Simulation summary

r²SCAN+rVV10 gives Sn_6 on W(110)-(2×1)-O (0.5 ML, threefold hollow sites) (minimum-energy piled-up or vertical arrangement) a shortest intracluster Sn–Sn distance of 2.83 Å, a d_min to surface O of 2.18 Å, a total Bader charge of the cluster of 1.23 e, a cluster net spin magnetic moment from Hirshfeld analysis of 0.0 μB and a cluster/support interaction energy with the isolated cluster kept at its adsorbed geometry (positive for attraction) of 9.11 eV.
DFT (PBEsol) gives Sn2 cluster adsorbed on clean RuO2(110) (most stable of the structures adsorbed flat) (remark: the slab's magnetism may be an artefact) a shortest intracluster Sn–Sn distance of 3.67 Å, a d_min to surface O of 2.15 Å, a total Bader charge of the cluster of 2.34 e, a cluster net spin magnetic moment from Hirshfeld analysis of 0.0 μB and a cluster/support interaction energy with the isolated cluster kept at its adsorbed geometry (positive for attraction) of 6.62 eV.